Computed values

Crystal & Symmetry & Case & Functional & Remark & Result \\
\hline
neighbouring Nb_W + P_S defect pair in a free-standing 2H-WS$_2$ monolayer & - & - & HSE06 & such sites, shapes and spins missed their lab check & P Bader charge, charge state -2 -0.65 e \\
ordered Ga$_{0.875}$Al$_{0.125}$As & F$\bar{4}$3m & phosphorus dopant on an arsenic site, ordered-alloy host, Wyckoff position 16e, coordinated by 1 Al and 3 Ga (mean bond length 2.45 Å) & r²SCAN & - & Bader charge of the P atom in charge state 0 -1.23 e \\